First-principles data

SiO2/Si(001) interface, Si dangling bond (backed by three Si, a model of the Pb1 centre) with P in place of the Si near the interface, at a depth of 0.7 Å in the Si from interface 2; HSE (remark: one site in one model; shallow levels aren't counted); stable charge across the gap of Si: 0.00 e